Q: What does BEEF-vdW on rev-vdW-DF2 geometries give for an ordered monolayer of the aminosilane C14H16F17NSi (O-H* + R-SiMe2(NMe2) → O-SiMe2R* + HNMe2, R = 1H,1H,2H,2H-perfluorodecyl) on hydroxylated α-Al2O3(0001), with 15.3 bridging OH per nm² (2.56 molecules per nm², 2 per cell) (remark: this kind of calculation missed its lab check; such changes were mostly too negative)?
A: The change in work function on coating (the step in the vacuum level, with no band bending) is 1.22 eV.

Q: What does r2SCAN+rVV10 on rev-vdW-DF2 geometries give for an ordered monolayer of the phosphonic acid C6H7O3P (R-PO(OH)2 → RPO3H* + ½ H2, R = phenyl) on pristine Cu(111) (Γ = 4.55 molecules nm⁻², 2/cell) (remark: this kind of calculation missed its lab check; such changes were mostly too negative)?
A: The change in work function on coating is -1.25 eV.